DFT results

wurtzite GaN co-doped with Li (12.5% of cation sites) and Hf (25% of cation sites), stress-free, one quasi-random Ga30Hf12Li6N48 cell by r²SCAN+rVV10 (remark: not checked against measurements) → longitudinal sound speed along c at open circuit 5.54 km/s
Sc-doped wurtzite GaN with Sc on 50% of cation sites, (0001) film at -1% biaxial strain, one quasi-random Ga24Sc24N48 cell by r²SCAN+rVV10 (remark: not checked against measurements) → longitudinal sound speed along c at open circuit 6.75 km/s
wurtzite AlN co-doped with Mg (8.33% of cation sites) and Si (8.33% of cation sites), (0001) film at +3% biaxial strain, one quasi-random Al40Mg4Si4N48 cell by PBEsol (remark: not checked against measurements) → longitudinal sound speed along c at open circuit 9.84 km/s
wurtzite GaN with Dy on 16.7% of the cation sites, stress-free, one quasi-random Ga40Dy8N48 cell by LDA (remark: not checked against measurements) → longitudinal sound speed along c at open circuit 6.65 km/s
wurtzite ZnO co-doped with Li (25% of cation sites) and Ga (25% of cation sites), stress-free, one quasi-random Zn24Li12Ga12O48 cell by PBEsol (remark: not checked against measurements) → longitudinal sound speed along c at open circuit 6.09 km/s
wurtzite AlN co-doped with Mg (16.7% of cation sites) and Sn (16.7% of cation sites), stress-free, one quasi-random Al32Mg8Sn8N48 cell by r²SCAN+rVV10 → longitudinal sound speed along c at open circuit 9.10 km/s
wurtzite AlN co-doped with Ca (8.33% of cation sites) and V (4.17% of cation sites), stress-free, one quasi-random Al42Ca4V2N48 cell by r2SCAN → longitudinal sound speed along c at open circuit 10.08 km/s
wurtzite AlN, (0001) film at +2% biaxial strain by LDA (remark: not checked against measurements) → longitudinal sound speed along c at open circuit 10.48 km/s
wurtzite AlN co-doped with Ca (16.7% of cation sites) and Zr (16.7% of cation sites), (0001) film at +2% biaxial strain, one quasi-random Al32Ca8Zr8N48 cell by r²SCAN+rVV10 (remark: not checked against measurements) → longitudinal sound speed along c at open circuit 7.95 km/s
wurtzite GaN with Be on 18.8% of the cation sites and compensating vacancies on 6.25% of the N sites, stress-free, one quasi-random Ga39Be9N45 cell by r2SCAN (remark: not checked against measurements) → longitudinal sound speed along c at open circuit 8.06 km/s
wurtzite GaN with La on 33.3% of the cation sites, (0001) film at -1% biaxial strain, one quasi-random Ga32La16N48 cell by LDA (remark: not checked against measurements) → longitudinal sound speed along c at open circuit 5.94 km/s
wurtzite GaN with Zn on 33.3% of the cation sites and Nb on 16.7% of the cation sites, stress-free, one quasi-random Ga24Zn16Nb8N48 cell by r²SCAN+rVV10 (remark: not checked against measurements) → longitudinal sound speed along c at open circuit 6.69 km/s
Sc-doped wurtzite AlN with Sc on 12.5% of cation sites, stress-free, one quasi-random Al42Sc6N48 cell by HSE06 → longitudinal sound speed along c at open circuit 10.16 km/s
wurtzite Ga$_{0.75}$Sc$_{0.25}$N doped with O (12.5% of anion sites), charge-compensated by cation vacancies (4.17% of cation sites), stress-free, one quasi-random Ga34Sc12N42O6 cell by r²SCAN+rVV10 (remark: not checked against measurements) → longitudinal sound speed along c at open circuit 7.10 km/s
wurtzite GaN co-doped with Zn (16.7% of cation sites) and Sn (16.7% of cation sites), stress-free, one quasi-random Ga32Zn8Sn8N48 cell by LDA (remark: not checked against measurements; the gap is narrow, which makes responses unsure) → longitudinal sound speed along c at open circuit 7.44 km/s
Sc-doped wurtzite GaN with Sc on 8.33% of cation sites, (0001) film at +2% biaxial strain, one quasi-random Ga44Sc4N48 cell by LDA (remark: not checked against measurements) → longitudinal sound speed along c at open circuit 7.53 km/s